Within LDA, RbKNiF₆ [F4̄3m, #216] is found to have an enthalpy of mixing ΔH_mix from the Fm3̄m end members K₂NiF₆ and Rb₂NiF₆ of 6.042 meV per atom.